First-principles data

reaction H2* + I* → HI* + H* on Al-terminated Al3Ti(110) precovered with 6.4 I per nm², cell cross-section 1.4 nm^2; optB88-vdW//rev-vdW-DF2 (remark: the same calculation in rev-vdW-DF2 missed its lab check on clean surfaces' barriers; the layer has a lower arrangement that the search missed; the surface itself rearranges; a reactant or product has no intact minimum); reverse activation barrier from the separately adsorbed products 0.74 eV
surface reaction Si2H6(ads) → 2 SiH3(ads) on Mo(321) with (CH3)3CN preadsorbed at a coverage of 3.0 nm⁻², cell cross-section 1.67 nm^2; rev-vdW-DF2 (remark: this method missed its lab check on clean surfaces' barriers; the layer has a lower arrangement that the search missed; the layer rearranges into a higher form than its reference, and a lower one may exist; the search may have missed a lower arrangement of the layer; the path may rise further; only an estimate, as no saddle converged; further bonds break past the saddle); reverse activation barrier from the separately adsorbed products 3.42 eV; energy of the transition state relative to the gas-phase reactant -1.86 eV
SiH2Cl2* → SiH2Cl* + Cl* on NbSi2(10-12), Si-terminated, 7.8 CH3O nm⁻² precoverage, cell cross-section 1.53 nm^2; optB88-vdW//rev-vdW-DF2 (remark: the same calculation in rev-vdW-DF2 missed its lab check on clean surfaces' barriers; the surface itself rearranges; the layer rearranges into a higher form than its reference, and a lower one may exist; only an estimate, as no saddle converged; further bonds break past the saddle); reverse activation barrier from the separately adsorbed products 1.23 eV; energy of the transition state relative to the gas-phase reactant 1.34 eV
Si3H8* → SiH3SiH2SiH2* + H* on TaSi2(10-12), Si-terminated, 3.9 N(CH3)2 nm⁻² precoverage, cell cross-section 1.53 nm^2; optB88-vdW//rev-vdW-DF2 (remark: the same calculation in rev-vdW-DF2 missed its lab check on clean surfaces' barriers; the surface itself rearranges; the layer rearranges into a higher form than its reference, and a lower one may exist; an adsorbed state may be short-lived); reverse activation barrier from the separately adsorbed products 0.90 eV
the reaction CN* → C* + N* on Al/Co-terminated CoAl(110) precovered with 4.4 N per nm², 0.91 nm² cell; RPBE//rev-vdW-DF2 (remark: the program warned about an electronic state; the layer rearranges into a higher form than its reference, and a lower one may exist; the surface itself rearranges); reverse activation barrier from the separately adsorbed products 0.95 eV
CH3CH2I(ads) → CH2CH2I(ads) + H(ads) on Ru(0001) with 2.9 nm⁻² of preadsorbed trimethylenemethane, 1.02 nm² cell, tmm: trimethylenemethane; RPBE//rev-vdW-DF2 (remark: an adsorbed state may be short-lived; further bonds break past the saddle); reverse activation barrier from the separately adsorbed products 0.52 eV
the reaction CH4* → CH3* + H* on Si-terminated IrSi(011) (axes b < a < c) precovered with 8.9 CH3 per nm², 1.57 nm² cell; rev-vdW-DF2 (remark: this method missed its lab check on clean surfaces' barriers; the layer has a lower arrangement that the search missed; counts from the reactant's rearranged layer; the top may be too high, as its layer is in a higher form than the reactant's); reverse activation barrier from the separately adsorbed products 1.40 eV; energy of the transition state relative to the gas-phase reactant 1.77 eV; energy of the transition state less that on the clean surface, both relative to the gas 0.86 eV
the reaction SiH3CH3* → SiH2CH3* + H* on Ru/Si-terminated CsCl-type RuSi(110) precovered with 6.2 CO per nm², 0.97 nm² cell; RPBE//rev-vdW-DF2; reverse activation barrier from the separately adsorbed products 0.90 eV; energy of the transition state relative to the gas-phase reactant 0.76 eV; energy of the transition state less that on the clean surface, both relative to the gas 1.24 eV
Si3H8(ads) → SiH3SiHSiH3(ads) + H(ads) on Ni-terminated δ-Ni2Si(100) (axes b < a < c), Cl-precovered at 5.7 nm⁻², cell cross-section 1.05 nm^2; rev-vdW-DF2 (remark: this method missed its lab check on clean surfaces' barriers); reverse activation barrier from the separately adsorbed products 0.72 eV; energy of the transition state relative to the gas-phase reactant -1.27 eV; energy of the transition state less that on the clean surface, both relative to the gas 1.73 eV
AlH(CH3)2* → AlH(CH3)* + CH3* on Al-terminated Al3Ta(110) with 3.6 N(CH3)2 nm⁻² preadsorbed, cell cross-section 1.4 nm^2; RPBE//rev-vdW-DF2 (remark: an adsorbed state may be short-lived; the layer rearranges into a higher form than its reference, and a lower one may exist; only an estimate, as no saddle converged); reverse activation barrier from the separately adsorbed products 0.85 eV
elementary step SiH2I2* → SiH2I* + I* on the F-precovered (5.1 per nm²) Si-terminated PtSi(011) surface, axes b < a < c, cell cross-section 1.58 nm^2; optB88-vdW//rev-vdW-DF2 (remark: the same calculation in rev-vdW-DF2 missed its lab check on clean surfaces' barriers; the barrier may be too high, as the path starts above the reactants' lowest state; the surface itself rearranges; the layer rearranges into a higher form than its reference, and a lower one may exist); reverse activation barrier from the separately adsorbed products 0.98 eV; energy of the transition state relative to the gas-phase reactant 0.44 eV
SiH3CH3* → SiH2CH3* + H* on Ni/Si-terminated NiSi(111) with 1.9 acac per nm², 1.54 nm² cell, acac: acetylacetonate; RPBE//rev-vdW-DF2; reverse activation barrier from the separately adsorbed products 1.26 eV; energy of the transition state relative to the gas-phase reactant 0.71 eV
elementary step NH* → H* + N* on NH/Ir(211) (9.1 NH nm⁻² preadsorbed), cell cross-section 1.09 nm^2; optB88-vdW//rev-vdW-DF2 (remark: the same calculation in rev-vdW-DF2 missed its lab check on clean surfaces' barriers; the layer rearranges into a higher form than its reference, and a lower one may exist; the barrier may be too high, as the path starts above the reactants' lowest state); reverse activation barrier from the separately adsorbed products 0.81 eV
the reaction Si2H6* → 2 SiH3* on Si-terminated tetragonal WSi2(112) precovered with 18.5 W per nm², 1.24 nm² cell; optB88-vdW//rev-vdW-DF2 (remark: the same calculation in rev-vdW-DF2 missed its lab check on clean surfaces' barriers; an adsorbed state may be short-lived; the layer is metastable; only an estimate, as no saddle converged; a reactant or product has no intact minimum); reverse activation barrier from the separately adsorbed products 1.65 eV
SiH3CH3* → CH3* + SiH3* on silicon-terminated C54-TiSi2(111) with 5.9 preadsorbed I/nm², cell cross-section 1.36 nm^2; rev-vdW-DF2 (remark: this method missed its lab check on clean surfaces' barriers; the surface itself rearranges; the layer has a lower arrangement that the search missed; DFT didn't follow the whole path); reverse activation barrier from the separately adsorbed products 1.48 eV
cleavage of Al(CH3)F* into Al(CH3)* and F* on RhAl(110) with Al/Rh termination and 6.9 preadsorbed Al(CH3) per nm², cell cross-section 1.01 nm^2; r2SCAN+rVV10//rev-vdW-DF2 (remark: the same calculation in rev-vdW-DF2 missed its lab check on clean surfaces' barriers; the surface itself rearranges; the layer rearranges into a higher form than its reference, and a lower one may exist; the saddle has no imaginary mode on a rigid slab); reverse activation barrier from the separately adsorbed products 1.31 eV
the reaction SiH2Cl2* → SiH2Cl* + Cl* on Si-terminated CoSi2(111) precovered with 9.0 Cl per nm², 1.12 nm² cell; rev-vdW-DF2 (remark: this method missed its lab check on clean surfaces' barriers; the surface itself rearranges; the layer rearranges into a higher form than its reference, and a lower one may exist; the barrier may be too high, as the path starts above the reactants' lowest state; may include a further rebuilding of the surface); reverse activation barrier from the separately adsorbed products 1.87 eV
adsorbed Si2H6 → adsorbed SiH3SiH2 + adsorbed H on Co/Si-terminated CoSi(100) bearing 1.3 iPr-amd ligands per nm², 1.56 nm² cell, iPr-amd: N,N'-diisopropylacetamidinate; optB88-vdW//rev-vdW-DF2 (remark: the same calculation in rev-vdW-DF2 missed its lab check on clean surfaces' barriers); reverse activation barrier from the separately adsorbed products 1.07 eV; energy of the transition state relative to the gas-phase reactant -1.54 eV
the reaction Al(CH3)3* → Al(CH3)2* + CH3* on Al/Sc-terminated Al3Sc(111) precovered with 2.5 Me-amd per nm², 2.03 nm² cell, Me-amd: N,N'-dimethylacetamidinate; RPBE//rev-vdW-DF2 (remark: the barrier may be too high, as the path starts above the reactants' lowest state; the surface itself rearranges; the layer rearranges into a higher form than its reference, and a lower one may exist; the top lies below the separated reactants or products); reverse activation barrier from the separately adsorbed products -0.48 eV; energy of the transition state relative to the gas-phase reactant 0.75 eV
reaction C2H2* → 2 CH* on Al-terminated θ-CuAl2(001) precovered with 5.5 N per nm², cell cross-section 1.46 nm^2; r2SCAN+rVV10//rev-vdW-DF2 (remark: the same calculation in rev-vdW-DF2 missed its lab check on clean surfaces' barriers; the surface itself rearranges; the barrier may be too high, as the path starts above the reactants' lowest state; the layer rearranges into a higher form than its reference, and a lower one may exist); reverse activation barrier from the separately adsorbed products 2.07 eV
dissociation of adsorbed Al(CH3)3 into adsorbed Al(CH3)2 and CH3 on the Al/Ni-terminated NiAl(110) surface bearing 1.2 N,N'-diisopropylacetamidinate (iPr-amd) per nm², 1.64 nm² cell, iPr-amd: N,N'-diisopropylacetamidinate; r2SCAN+rVV10//rev-vdW-DF2 (remark: the same calculation in rev-vdW-DF2 missed its lab check on clean surfaces' barriers; the saddle has no imaginary mode on a rigid slab); reverse activation barrier from the separately adsorbed products 0.39 eV
reaction Si2H6* → 2 SiH3* on Si-terminated Mo3Si(110) precovered with 5.9 I per nm², cell cross-section 1.35 nm^2; RPBE//rev-vdW-DF2 (remark: an adsorbed state may be short-lived; the layer rearranges into a higher form than its reference, and a lower one may exist); reverse activation barrier from the separately adsorbed products 1.14 eV
elementary step SiH3CH3* → SiH2CH3* + H* on tetragonal MoSi2(112) (Si termination) with (CH3)3CN pre-adsorbed at 2.4 per nm², cell cross-section 1.65 nm^2; RPBE//rev-vdW-DF2; reverse activation barrier from the separately adsorbed products 1.90 eV; energy of the transition state relative to the gas-phase reactant 2.00 eV
O2* dissociation to 2 O* on Rh(211) pre-covered with 5.6 Cl atoms/nm², cell cross-section 1.07 nm^2; rev-vdW-DF2 (remark: this method missed its lab check on clean surfaces' barriers; the saddle is mainly another motion than the bond's breaking); reverse activation barrier from the separately adsorbed products 1.93 eV; energy of the transition state less that on the clean surface, both relative to the gas 1.02 eV
the reaction Ni(CO)4* → Ni(CO)3* + CO* on Si-terminated NiSi2(111) precovered with 15.6 Ni per nm², 1.15 nm² cell; rev-vdW-DF2 (remark: this method missed its lab check on clean surfaces' barriers; the saddle is mainly another motion than the bond's breaking); reverse activation barrier from the separately adsorbed products 2.86 eV; energy of the transition state relative to the gas-phase reactant -1.04 eV